Computed values

GGA-PBE run on HfZrTiN3 (space group Imm2), (010) slab, 9.0 Å slab finished: mean distance to the nearest neighbour = 2.147 Å, distance between the film's outermost nuclei = 6.852 Å, shortest distance between two atoms = 2.061 Å
GGA-PBE run on InGaAlAs3 (space group Cm), (010) slab, 6.2 Å slab finished: mean distance to the nearest neighbour = 2.505 Å, distance between the film's outermost nuclei = 4.784 Å, shortest distance between two atoms = 2.451 Å